Q: What does ωB97M-V//r²SCAN+rVV10 give for the reaction Ge-O-H* + Hf(NMe2)4 → Ge-O-Hf(NMe2)3* + HNMe2 (next cycle's ligand exchange; following O-H* + GeCl4 → O-GeCl3* + HCl and then O-GeCl3* + H2O → O-GeCl2(OH)* + HCl and then O-GeCl2(OH)* + H2O → O-GeCl(OH)2* + HCl and then O-GeCl(OH)2* + H2O → O-Ge(OH)3* + HCl; the grafted Ge is bonded to one O of the surface) on silanol-terminated SiO$_2$(101) in the α-cristobalite structure, α$_{OH}$ = 4.9 OH/nm² (single silanols only) (1.63 nm² supercell) (remark: not checked against measurements; other bonds change too)?
A: The reaction energy ΔE, separated reactants → separated products is -1.31 eV.